1. gaseous RuBr2: ωB97M(2)//PBE0-D3(BJ) (remark: spin-orbit coupling is treated only roughly) energy of the broken-symmetry triplet relative to the quintet 83.6 kJ/mol